With DD-RSH-CAM, we obtain for Cr on Al's site in Ga7AlAs8 [F-43m] (an ordered alloy) (remark: this charge state isn't settled) a nearest-neighbour distance dNN of Cr (neighbour: As), charge +1 of 2.47 Å, a Δr(Cr) from the lattice site, q = +1 of 0.11 Å, a nearest-neighbour distance dNN of Cr (neighbour: As), charge 0 of 2.47 Å, a Δr(Cr) from the lattice site, q = 0 of 0.05 Å, a nearest-neighbour distance dNN of Cr (neighbour: As), charge -1 of 2.50 Å and a Δr(Cr) from the lattice site, q = -1 of 0.05 Å.